First-principles data

Si(111), with one H on each top Si atom, then modified (H replaced by F: 7.8 per nm²), recoil ejection of SiF from the surface, kick along the outward normal to the group SiF as a whole, which has 3 Si-Si bonds to the surface and whose Si lies 1.61 Å below the highest atom, 1.15 nm² cell at 0 K, one trajectory after a recoil of 7.607 eV by r2SCAN molecular dynamics => force on SiF at 114.76 fs (positive back toward the surface) 0.27 eV/Å
β-Si3N4(0001) with 6.0 F and 6.0 NH per nm², recoil ejection of SiF from the surface, kick along the outward normal to the group SiF as a whole, which has 3 Si-N bonds to the surface and whose Si lies 1.28 Å below the highest atom, 1.50 nm² cell at 0 K, one trajectory after a recoil of 21.86 eV by r2SCAN molecular dynamics => force on SiF at 5.73 fs (positive back toward the surface) 7.75 eV/Å, force on SiF at 11.63 fs (positive back toward the surface) 9.38 eV/Å, force on SiF at 19.05 fs (positive back toward the surface) 7.57 eV/Å, force on SiF at 27.44 fs (positive back toward the surface) 6.20 eV/Å, force on SiF at 37.19 fs (positive back toward the surface) 5.05 eV/Å, force on SiF at 52.19 fs (positive back toward the surface) 3.86 eV/Å